At the r2SCAN level, intermetallic Ti6SnBi2 in P-62m, #189 (remark: metallic, and in good metals electrons carry most of the heat) shows a Pugh's ratio B/G of 3.42, a longitudinal elastic wave velocity (v_l) of 4.44 km/s, a transverse elastic wave velocity v_t of 2.04 km/s, an average elastic wave velocity v_m of 2.29 km/s, a characteristic Debye temperature Θ of 252 K and an amorphous limit of the lattice thermal conductivity of 0.65 W m⁻¹ K⁻¹.
At the r2SCAN level, La4AgIn in P21/m (remark: metallic, and in good metals electrons carry most of the heat) shows a Pugh's ratio B/G of 2.68, a longitudinal elastic wave velocity (v_l) of 2.99 km/s, a transverse elastic wave velocity v_t of 1.49 km/s, an average elastic wave velocity v_m of 1.67 km/s, a characteristic Debye temperature Θ of 157 K and an amorphous limit of the lattice thermal conductivity of 0.33 W m⁻¹ K⁻¹.
According to r2SCAN, Sr4PtAu3 in Pmm2 (remark: metallic, and in good metals electrons carry most of the heat) has a Pugh's ratio B/G of 2.18, a longitudinal elastic wave velocity (v_l) of 3.01 km/s, a transverse elastic wave velocity v_t of 1.61 km/s, an average elastic wave velocity v_m of 1.79 km/s, a characteristic Debye temperature Θ of 174 K and an amorphous limit of the lattice thermal conductivity of 0.37 W m⁻¹ K⁻¹.
At the r2SCAN level, intermetallic ScZr in Pnma, #62 (remark: metallic, and in good metals electrons carry most of the heat) shows a Pugh's ratio B/G of 1.77, a longitudinal elastic wave velocity (v_l) of 5.29 km/s, a transverse elastic wave velocity v_t of 3.00 km/s, an average elastic wave velocity v_m of 3.34 km/s, a characteristic Debye temperature Θ of 345 K and an amorphous limit of the lattice thermal conductivity of 0.76 W m⁻¹ K⁻¹.
At the r2SCAN level, Y6Mg23Ge in Fm-3m (remark: metallic, and in good metals electrons carry most of the heat) shows a Pugh's ratio B/G of 1.82, a longitudinal elastic wave velocity (v_l) of 5.38 km/s, a transverse elastic wave velocity v_t of 3.03 km/s, an average elastic wave velocity v_m of 3.37 km/s, a characteristic Debye temperature Θ of 346 K and an amorphous limit of the lattice thermal conductivity of 0.76 W m⁻¹ K⁻¹.
At the r2SCAN level, Y6Ag2N in P21/c (remark: metallic, and in good metals electrons carry most of the heat) shows a Pugh's ratio B/G of 2.18, a longitudinal elastic wave velocity (v_l) of 4.29 km/s, a transverse elastic wave velocity v_t of 2.29 km/s, an average elastic wave velocity v_m of 2.56 km/s, a characteristic Debye temperature Θ of 260 K and an amorphous limit of the lattice thermal conductivity of 0.58 W m⁻¹ K⁻¹.
At the r²SCAN+U level, Ba3Mn2WO9 (barium manganese tungsten oxide) in P-3m1, #164 (remark: metallic, and in good metals electrons carry most of the heat) shows a Pugh's ratio B/G of 1.89, a longitudinal elastic wave velocity (v_l) of 5.84 km/s, a transverse elastic wave velocity v_t of 3.25 km/s, an average elastic wave velocity v_m of 3.62 km/s, a characteristic Debye temperature Θ of 457 K and an amorphous limit of the lattice thermal conductivity of 1.2 W m⁻¹ K⁻¹.
According to r²SCAN+rVV10, In5Sb3SnTe in P1, #1 has a Pugh's ratio B/G of 2.13, a longitudinal elastic wave velocity (v_l) of 3.51 km/s, a transverse elastic wave velocity v_t of 1.89 km/s, an average elastic wave velocity v_m of 2.11 km/s, a characteristic Debye temperature Θ of 191 K and an amorphous limit of the lattice thermal conductivity of 0.38 W m⁻¹ K⁻¹.
At the r2SCAN level, intermetallic Ti3NbGa2 in P-3m1, #164 (remark: metallic, and in good metals electrons carry most of the heat) shows a Pugh's ratio B/G of 1.81, a longitudinal elastic wave velocity (v_l) of 6.08 km/s, a transverse elastic wave velocity v_t of 3.43 km/s, an average elastic wave velocity v_m of 3.82 km/s, a characteristic Debye temperature Θ of 450 K and an amorphous limit of the lattice thermal conductivity of 1.1 W m⁻¹ K⁻¹.
According to r2SCAN, intermetallic Pt2PdIn in I-4m2, #119 (remark: metallic, and in good metals electrons carry most of the heat) has a Pugh's ratio B/G of 3.63, a longitudinal elastic wave velocity (v_l) of 4.13 km/s, a transverse elastic wave velocity v_t of 1.85 km/s, an average elastic wave velocity v_m of 2.09 km/s, a characteristic Debye temperature Θ of 246 K and an amorphous limit of the lattice thermal conductivity of 0.68 W m⁻¹ K⁻¹.
At the r²SCAN+U level, K2CoO2 (potassium cobalt oxide) in P2_1/c, #14 shows a Pugh's ratio B/G of 2.56, a longitudinal elastic wave velocity (v_l) of 4.26 km/s, a transverse elastic wave velocity v_t of 2.16 km/s, an average elastic wave velocity v_m of 2.42 km/s, a characteristic Debye temperature Θ of 270 K and an amorphous limit of the lattice thermal conductivity of 0.67 W m⁻¹ K⁻¹.
At the r2SCAN level, Sr2PtSnO6 in P21/c shows a Pugh's ratio B/G of 2.37, a longitudinal elastic wave velocity (v_l) of 5.90 km/s, a transverse elastic wave velocity v_t of 3.06 km/s, an average elastic wave velocity v_m of 3.43 km/s, a characteristic Debye temperature Θ of 436 K and an amorphous limit of the lattice thermal conductivity of 1.2 W m⁻¹ K⁻¹.
At the r2SCAN level, AuIrPdZn3Zr3 in P-6, #174 (remark: metallic, and in good metals electrons carry most of the heat) shows a Pugh's ratio B/G of 2.75, a longitudinal elastic wave velocity (v_l) of 4.58 km/s, a transverse elastic wave velocity v_t of 2.26 km/s, an average elastic wave velocity v_m of 2.54 km/s, a characteristic Debye temperature Θ of 291 K and an amorphous limit of the lattice thermal conductivity of 0.75 W m⁻¹ K⁻¹.
According to r²SCAN+rVV10, C18H12F4MnN2O6 in P-1 has a Pugh's ratio B/G of 2.67, a longitudinal elastic wave velocity (v_l) of 4.52 km/s, a transverse elastic wave velocity v_t of 2.26 km/s, an average elastic wave velocity v_m of 2.53 km/s, a characteristic Debye temperature Θ of 354 K and an amorphous limit of the lattice thermal conductivity of 1.1 W m⁻¹ K⁻¹.
At the r²SCAN+U level, Bi2MgMnO6 (bismuth magnesium manganese oxide) in R3, #146 shows a Pugh's ratio B/G of 1.89, a longitudinal elastic wave velocity (v_l) of 4.87 km/s, a transverse elastic wave velocity v_t of 2.71 km/s, an average elastic wave velocity v_m of 3.02 km/s, a characteristic Debye temperature Θ of 393 K and an amorphous limit of the lattice thermal conductivity of 1.1 W m⁻¹ K⁻¹.
At the r2SCAN level, Co5Ir3 in Cmmm (remark: metallic, and in good metals electrons carry most of the heat) shows a Pugh's ratio B/G of 2.16, a longitudinal elastic wave velocity (v_l) of 5.18 km/s, a transverse elastic wave velocity v_t of 2.77 km/s, an average elastic wave velocity v_m of 3.10 km/s, a characteristic Debye temperature Θ of 397 K and an amorphous limit of the lattice thermal conductivity of 1.1 W m⁻¹ K⁻¹.